First-principles data

ωB97M-V//ωB97X-D3(BJ) run on the gas-phase dissociation MoCpH(CO)⁻ → MoH(CO) + Cp⁻ (remark: not checked against measurements; a ground state's spin is unsure) finished: dissociation energy at 0 K = 3.45 eV
r²SCAN+rVV10 run on Ru(0001) with adsorbed C2H2 and no other surface species or termination layer, molecular adsorbate, areal density 0.99 nm⁻² finished: shortest adsorbate–surface C–Ru distance = 2.14 Å, largest C-C bond length change upon adsorption = 0.225 Å, maximum change in C–H bond length upon adsorption = 0.032 Å
r²SCAN ΔSCF run on monoclinic HfO2(010) between TiN(001) electrodes with 3.7 more O per nm², O atom (bonded to 1 Al at 1.84 Å and 2 Hf at 2.04 to 2.22 Å; bonded to the added Al; 2.0 Å into the monoclinic HfO2(010) from the electrode's outer plane) at Al on Ti's site (in the electrode's outer plane) in a stack (remark: atoms' shifts narrowly missed their lab check; one small model of the interface; the shift's zero is unsure by a few tenths of an eV) finished: O 1s core-level binding-energy shift ΔE_B from the mean peak position 3 to 5.5 Å from the metal in monoclinic HfO2(010) with the defect absent = -0.20 eV
HSE06 on r²SCAN geometries run on amorphous In-Zn-O with In:Zn = 1:5, O atom (bonded to 1 In and 3 Zn; 2.73 Å from the defect) at interstitial H (charge -1; as a hydroxyl; nearest metals Zn at 2.4 Å, Zn at 2.5 Å, Zn at 2.5 Å, Zn at 2.6 Å and Zn at 2.7 Å) (remark: such values missed their lab check; a learned potential made the glass; metals trap two of the electrons, and in HSE06 such forms are almost never as stable as charge +1; includes a lasting rearrangement of the glass) finished: NQCC C_Q for ¹⁷O = -1.32 MHz
ωB97M-V//ωB97X-D3(BJ) run on gas-phase abstraction Mo(PhEt)2 + H → Mo(cyclo[C(CH2CH2)CHCHCHCHCH])(PhEt) + H2, PhEt: ethylbenzene finished: Eckart κ(T) for the highest transition state at T = 100 °C = 3.7, Eckart κ(T) for the highest transition state at T = 200 °C = 2.2, Eckart κ(T) for the highest transition state at T = 300 °C = 1.7, Eckart κ(T) for the highest transition state at T = 400 °C = 1.5
r2SCAN meta-GGA run on monoclinic HfO2 in P21/c, N on O's site next to a vacancy of O, charge +3, on the O site with 3 Hf at 2.04 to 2.14 Å, atom: N with 1 O at 1.53 Å and 3 Hf at 2.15 to 2.33 Å, part of the defect finished: N Bader charge q (ground state) = -0.96 e
B2GP-PLYP-D3(BJ)//ωB97X-D3(BJ) run on gas-phase dissociation GaMe(OH) → GaMe + OH (remark: not checked against measurements) finished: BDE(0 K) = 2.94 eV
B2GP-PLYP-D3(BJ)//ωB97X-D3(BJ) run on electron attachment to an isolated Co(CO)(NO) molecule with dissociation into neutral Co(CO) and the NO⁻ anion (remark: not checked against measurements) finished: thermochemical threshold E_th(0 K) = 1.86 eV
LAK on r²SCAN geometries run on underdense amorphous InGaZnO4 of density 5.53 g/cm³, O atom (bonded to 1 Ga and 2 Zn at 1.82 to 1.93 Å), quenched sample no. 6, free of defects (remark: such values missed their lab check; a learned potential made the glass) finished: NQCC C_Q for ¹⁷O = 4.27 MHz
PBEsol ΔSCF on r²SCAN geometries run on TiN(111)/o-Hf0.5Zr0.5O2/TiN(111) capacitor, added N atom (bonded to 3 Ti at 2.08 to 2.27 Å and 2 Hf at 2.14 to 2.30 Å; 1.4 Å outside the electrode's outer plane that the polarization points away from) at N on O's site (1.4 Å outside the electrode's outer plane that the polarization points away from) in a stack (remark: atoms' shifts narrowly missed their lab check; one small model of the interface; the stack's own moments are left out) finished: E_B(N 1s) relative to E_F, calibrated to one measured peak = 397.12 eV, ΔBE of N 1s (reference: mean line inside the electrode, defect absent) = -0.20 eV, initial-state (IS) core-level shift ΔE_IS of N 1s, with the mean binding energy inside the electrode of the defect-free system taken as zero = -0.27 eV, final-state shift ΔE_final(N 1s) from the defect-free electrode-interior average = 0.07 eV
transition-state theory on HSE06-D3(BJ)//r²SCAN+rVV10 with a CCSD(T) cluster correction run on otherwise H-terminated Si(001)-(2×1), reaction C2H4(g) → C2H4* (addition to dangling bonds; one C atom bonds to each site) at the two atoms of one dimer (bare Si and bare Si), 2.36 nm² surface cell (remark: r2SCAN+rVV10 missed its lab check on barriers) finished: log₁₀ of the rate of crossing the barrier from the gas, per free site, in s⁻¹, at p = 1 Torr and T = 400 °C = 3.7, log₁₀ of the rate of crossing the barrier from the gas, per free site, in s⁻¹, at p = 1 Torr and T = 600 °C = 3.4, log₁₀ of the rate of crossing the barrier from the gas, per free site, in s⁻¹, at p = 1 Torr and T = 800 °C = 3.2, log₁₀ of the rate of crossing the barrier from the gas, per free site, in s⁻¹, at p = 1 Torr and T = 1000 °C = 3.1, log10 k_ads→TS (k in s⁻¹) at 400 °C = 11.1, log10 k_ads→TS (k in s⁻¹) at 600 °C = 11.4
harmonic transition-state theory on optB88-vdW//rev-vdW-DF2 run on reaction NH* + O* → OH* + N* on Al-terminated θ-CuAl2(001) (remark: the same calculation in rev-vdW-DF2 missed its lab check on barriers) finished: log10 of the forward rate constant in s⁻¹ at 200 °C, per site at unit coverages = -6.7, log10 of the forward rate constant in s⁻¹ at 300 °C, per site at unit coverages = -3.2, log10 of the forward rate constant in s⁻¹ at 400 °C, per site at unit coverages = -0.8, log₁₀(k_−1/s⁻¹), reverse step, per site with θ = 1 for each reacting adsorbate, T = 300 °C = 8.1